{"formula": "Hg2Cd2SrBa", "sg": "Imm2, #44", "xc": "r2SCAN+rVV10", "remark": "doubtful: it includes the strain energy of another functional's geometry", "formation energy referenced to the F-43m phases of BaSrHg4 and BaSrCd4 [meV per atom]": -16.44}